Computed values

According to r2SCAN shifted to the HSE06 gap, lanthanum magnesium pentaborate [P2₁/c, No. 14] has a n (λ = 589 nm, E at 17° to a) of 1.68, a refractive index along the b axis at 589 nm of 1.69 and a 589 nm refractive index for polarization 59° off the c-axis of 1.71.

At the r²SCAN level, Li₃Nd₂B₃O₉ [P2₁/c, No. 14] shows a ΔE(VB1–VB2) of 0.00 eV.

At the r²SCAN level, ordered CaPt₂Ga₀.₅Al₁.₅ [P4̄m2, No. 115] shows an Al 3p orbital occupancy per atom of 2.3 and an occupied Al 3p band center relative to the Fermi level of -3.59 eV.

At the r²SCAN level, Sn₃In₂Sr₃ [Cmcm, No. 63] shows a ΔH_f of -0.6 eV atom⁻¹.

According to r2SCAN+rVV10, NpKCl₆ [R3̄, No. 148] has an n-type DOS effective mass of 8.8 m₀, an effective density of states for electrons at T = 300 K of 6.6e+20 cm⁻³, a gap to the next-higher conduction band in the same spin channel of 0.05 eV, a hole density-of-states effective mass of 21 m₀, a N_v at 300 K of 2.4e+21 cm⁻³ and a splitting between the top valence band and the next same-spin band of 0.28 eV.

According to r2SCAN+U, LiNiCo2F8 [Cmmm] has a V/N of 11 Å³/atom.

At the r²SCAN level, RhNi₂Mo [I4̄m2, No. 119] shows a closest Mo–Ni contact distance of 2.58 Å and a closest Ni–Rh contact distance of 2.58 Å.

At the r²SCAN level, ZnMn₄C₂As [P6̄m2, No. 187] shows an average Mn Bader charge of 0.90 e, an average Zn Bader charge of -0.19 e, an average C Bader charge of -1.39 e and an average As Bader charge of -0.62 e.